DFT results

crystal; case; method; isotropic ¹³C hyperfine coupling constant [MHz]; dipolar part of the ¹³C hyperfine interaction, (A∥ − A_iso)/2 [MHz]; net spin within the atom's Voronoi cell [electrons]
4H-SiC; interstitial Ni atom (Ni_i), 4H polytype, charge +1, spin 1/2, about Cs symmetry, nucleus: C with 4 Si at 1.85 to 2.00 Å and 1 Ni at 1.95 Å, 1.95 Å from the atom with the most spin, mean of 2 alike; PBEsol on HSE06 geometries; 2.01; 6.48; 0.056